First-principles data

a 5-atom Re cluster on bare wurtzite ZnO(10-10), lowest heaped or upright form / r²SCAN+rVV10 / shortest Re-Re distance within the cluster 2.22 Å / shortest distance to a surface O atom 2.06 Å / net Bader charge on the cluster 1.38 e / net Hirshfeld spin moment on the cluster 0.9 μB / adhesion energy against the free cluster frozen in this shape (positive if bound) 8.82 eV
a 3-atom Re cluster on bare TiC(100), lowest heaped or upright form / r²SCAN+rVV10 / shortest Re-Re distance within the cluster 2.29 Å / shortest distance to a surface C atom 2.04 Å / net Bader charge on the cluster 0.76 e / net Hirshfeld spin moment on the cluster 0.1 μB / adhesion energy against the free cluster frozen in this shape (positive if bound) 7.35 eV
Re_3/ML-WS<sub>2</sub> (ML = monolayer), most stable three-dimensional or standing geometry / r²SCAN+rVV10 / shortest Re-Re distance within the cluster 2.30 Å / shortest distance to a surface S atom 2.20 Å / net Bader charge on the cluster 1.00 e / net Hirshfeld spin moment on the cluster 1.0 μB / adhesion energy against the free cluster frozen in this shape (positive if bound) 4.43 eV